Crystal, Symmetry, Functional, Lattice constant a [Å], Lattice constant c [Å], Density [g/cm³], Mean distance to the nearest neighbour [Å]
W2MoO9 (tungsten molybdenum oxide), P4/mmm, DFT-PBEsol, 3.803, 11.41, 6.117, 1.900